Calculated properties

MgZn3O4 (P3m1) | LDA | atomic volume 11 Å³ per atom
TaVSe$_5$ (I4mm) | PBE | density of states within about 0.2 eV of the Fermi energy 0.664 states/eV per atom
Bi$_2$Se$_2$Te, isolated sheet, +0.8% in-plane biaxial strain | RPBE+D3 | IP 5.9 eV
CuCdSe$_2$ (R3m) | LDA (remark: doubtful: it includes the strain energy of another functional's geometry) | formation energy -0.2 eV/atom